Simulation summary

- three-pulse thermal ALD process for CoSi$_{2}$ with Co(CO)$_{3}$(NO) first, SiHCl$_{3}$ second and H$_{2}$ third on Si-terminated CoSi$_{2}$(111), doses: 10 Pa for 2 s then 100 Pa for 10 s then 100 Pa for 10 s, with 5 s purges: a mean-field microkinetic model on rev-vdW-DF2 (worse than guessing on published processes) (remark: this model missed its lab check; the model has no sink for the precursor's carbon, so any that stays limits growth; some by-products' volatility is assumed; no growth of CoSi2, with solid SiO2 favoured; that may be false, as this functional puts deposition too far uphill; not yet steady) net Co growth per cycle at 200 °C 0.00 atoms/nm², net Si growth per cycle at 200 °C 0.00 atoms/nm²
- orthorhombic antipolar ZrO$_{2}$ (space group No. 61, Pbca) containing gadolinium on 6.25% of its cation sites and charge-balancing oxygen vacancies on 1.56% of its O sites, epitaxial constraint: polar phase (111), biaxial strain -1%, orientation of lowest energy for this phase, 1 SQS, Zr$_{30}$Gd$_{2}$O$_{63}$: r2SCAN+rVV10 average Bader charge of Gd 2.19 e, average Bader charge of Zr 2.68 e, average Bader charge of O -1.35 e
- HfO$_{2}$ (Pca2₁), (111) film at +1% in-plane biaxial strain, single-domain switching, cross-plane oxygen motion through Pbcm: r2SCAN+rVV10 (remark: this method missed its lab check; real films switch at far lower fields) homogeneous-switching coercive field from the path's steepest slope, forward 18.1 MV/cm, intrinsic switching field from the maximum slope of the energy path, backward 18.0 MV/cm
- the reaction Al(N(CH3)2)(Cp)* → Al(N(CH3)2)* + (Cp)* on Al-terminated Al3Ti(110): harmonic transition-state theory on rev-vdW-DF2 (remark: this method missed its lab check on barriers; the saddle has no imaginary mode on a rigid slab) log10 k$_{f}$(200 °C) in s⁻¹ 3.5, log10 k$_{f}$(300 °C) in s⁻¹ 5.3, log10 k$_{f}$(400 °C) in s⁻¹ 6.5, log10(k$_{rev}$/s⁻¹) at 300 °C, per site at unit coverages 11.6
- Si(100)-(2×1) with H-Si-Si-H surface dimers (one H per dimer atom), reaction BuPO3H2 → O2P(OH)Bu* + H* (by O-H scission, opening one of the surface's Si-Si bonds; BuPO3H2 = butylphosphonic acid), cell footprint 1.18 nm², gas pressure set to 10 Pa: transition-state theory on r2SCAN+rVV10 (remark: this method missed its lab check on sticking probabilities; a lower path may exist; with estimated vibrations) lg(A/s⁻¹) for the forward reaction of the adsorbed reactant, T = 250 °C 11.9, log10[k(250 °C)/s⁻¹] for the adsorbed precursor state reacting 2.0
- SiC on Si-terminated NiSi$_{2}$(111): rev-vdW-DF2 (remark: this method missed its lab check) formation energy taking CH$_{4}$(g), SiH$_{4}$(g) and H$_{2}$(g) as reference states 2.84 eV
- gas-phase reaction SnMe4 + H2O → SnMe3(OH) + CH4: PBE0-D3(BJ) absolute wavenumber of the transition state's imaginary normal mode 1278 1/cm, transition-state O-H bond length (bond being broken) 1.182 angstrom, transition-state Sn-C bond length (bond being broken) 2.547 angstrom, C···H separation in the TS structure for the nascent bond 1.437 angstrom, Sn···O separation in the TS structure for the nascent bond 2.242 angstrom
- Nb(110) with 7.3 F per nm² on its terrace, etch step *NbF4 + *F → NbF5(g) (the Nb is an adatom, and takes F from the terrace), 1.23 nm² cell: r2SCAN+rVV10 ZPE correction to the activation energy -0.03 eV, ZPE(separated products) − ZPE(reactants) -0.01 eV
- gas-phase reaction Te(OEt)2 → Te(OH)(OEt) + C2H4: CCSD(T)//PBE0-D3(BJ) (remark: not checked against measurements) H$_{TS}$ − H$_{reactants}$ at 298 K, single step 246.7 kJ mol⁻¹
- InGaZnO$_{4}$ (amorphous, low density, 5.53 g/cm³), Ga atom (bonded to 5 O; 3.57 Å from the defect) at interstitial H (charge +1; as a hydroxyl; nearest metals In at 2.5 Å, Zn at 2.6 Å, In at 2.6 Å, Zn at 2.7 Å and Ga at 2.9 Å): DFT-r2SCAN (remark: not checked against measurements; a learned potential made the glass; includes a lasting rearrangement of the glass; without the cell's charged background, about 0.2 eV higher per unit of positive charge; with the core hole its sign may differ) initial-state Ga 1s core-level binding energy shift relative to the Ga average in the defect-free film 0.41 eV, Ga 1s binding energy shift without final-state effects, relative to the same atom in the absence of the defect 0.17 eV
- aqueous [Mg(NH3)(OH)(H2O)4]⁺, octahedral, singlet: B3LYP-D4/C-PCM with no outer waters d(Mg–NH3) 2.185 angstrom, length of the Mg–O(H) bond 1.969 angstrom, shortest Mg–O(aqua) bond length 2.141 angstrom, max. magnesium–water bond length r(Mg–O$_{w}$) 2.151 angstrom
- β-Si$_{3}$N$_{4}$(0001) with 6.0 OH/nm² and 6.0 NH/nm², pyridine adsorbed, supercell area of 1.50 nm²: transition-state theory on HSE06-D3(BJ)//r2SCAN+rVV10 (remark: not checked against measurements; the slab has a lower form) activation energy for molecular desorption from the Arrhenius equation at 250 °C 0.73 eV, 150 °C rate constant for desorption as the intact molecule, as log10(k/s⁻¹) 7.6, 250 °C rate constant for desorption as the intact molecule, as log10(k/s⁻¹) 9.3, 350 °C rate constant for desorption as the intact molecule, as log10(k/s⁻¹) 10.4, 450 °C rate constant for desorption as the intact molecule, as log10(k/s⁻¹) 11.2
- freestanding ZrO$_{2}$ membrane with (101) faces and 5 cation layers, derived from the tetragonal P42/nmc polymorph, top and bottom surfaces each with 1 × (3 O removed, 2 N put in their place) per 45 Å² in-plane cell, indices in the 3.6 × 3.6 × 5.2 Å basis: r2SCAN+rVV10 (remark: not checked against measurements; it may have no barrier to the lower form; only metastable) layer-resolved ECoN, cation layer 1 from the higher-E$_{vac}$ surface 5.5, layer-resolved ECoN, cation layer 2 from the higher-E$_{vac}$ surface 6.4, layer-resolved ECoN, cation layer 3 from the higher-E$_{vac}$ surface 6.3, layer-resolved ECoN, cation layer 4 from the higher-E$_{vac}$ surface 6.3, layer-resolved ECoN, cation layer 5 from the higher-E$_{vac}$ surface 5.5
- tolbachite (CuCl2) (C2/m): optB88-vdW//rev-vdW-DF2 (remark: not checked against measurements; open d shells are described poorly without a U) Gibbs formation energy at 200 °C under 1 bar Cl$_{2}$, from solid Cu, harmonic phonons -0.461 eV per atom, Gibbs formation energy at 300 °C under 1 bar Cl$_{2}$, from solid Cu, harmonic phonons -0.413 eV per atom, Gibbs formation energy at 400 °C under 1 bar Cl$_{2}$, from solid Cu, harmonic phonons -0.366 eV per atom
- gaseous [CaCl2]2: PBE0-D3(BJ) shortest Ca-Cl distance, centre to ligand 2.449 angstrom, longest center-to-ligand Ca-Cl distance 2.765 angstrom, IAO atomic charge at the Ca centre 1.73 e, QTAIM atomic charge q(Ca) at the central atom 1.60 e, distance between the two central atoms 3.282 angstrom
- gas-phase dissociative ionization e⁻ + TaMe3 → TaMe2⁺ + CH3 + 2 e⁻: PBE0-D3(BJ)//ωB97X-D3(BJ) (remark: not checked against measurements; a ground state's spin is unsure) thermodynamic energy threshold E$_{thr}$ at 0 K 9.57 eV